{"formula": "interstitial O at the asymmetric 52.2° grain boundary (3 -4 0)/(2 -11 10) (Σ75) in fcc Rh", "case": "site ranked 3 of 164 from the most stable by a learned potential, 0.92 solute atoms per nm²", "xc": "RPBE", "remark": "not checked against measurements", "segregation energy from its most stable site in bulk Rh (negative if bound) [eV]": -1.43}